Computed values

HSE06 ΔSCF on r²SCAN+rVV10 geometries run on hydroxylated α-Al2O3(0001) surface with 15.3 bridging OH groups per nm², Al atom (bonded to 3 C, and to O of the surface) of intact adsorbed AlMe3, coverage 0.73 per nm² (remark: its lab check passed, but had no case like this; its calibration, in a metal, may not carry over) finished: binding energy Eb of the aluminum 2p3/2 level with respect to the vacuum level of the surface without adsorbates (calibrated to one measured line) = 76.80 eV